DFT results

crystal & system & method & remark & energy of the initial configuration referenced to the lone neutral dangling bond, a free H2 molecule and a hole at the In0.5Ga0.5As VBM [eV] & activated-complex energy relative to an isolated uncharged dangling bond, H2 in vacuum and a hole at the In0.5Ga0.5As valence-band top [eV] & EFS relative to isolated DB⁰ + H2(g) + h⁺ at the In0.5Ga0.5As VBM [eV] \\
\hline
As_2O≡Ga• defect near the interface of Al2O3 on cation-ended In0.5Ga0.5As(001) & 0.5 Å into the In0.5Ga0.5As from interface 2, the lower cation-terminated (001) face of In0.5Ga0.5As against Al2O3, total charge +1, reaction: Ga-H + H in a bond of the channel → bare Ga + H2 & hybrid DFT (HSE06) & one path at one site in one model; the bonds that change differ from those named; not checked against measurements & -0.96 & -0.11 & -1.09 \\